{"compound": "Co4N", "space_group": "Pm-3m", "method": "PBEsol+DMFT", "highest long-lived on-site d-electron moment in the paramagnetic (PM) phase [Bohr magnetons]": 1.726, "largest instantaneous d-shell magnetic moment [Bohr magnetons]": 1.915}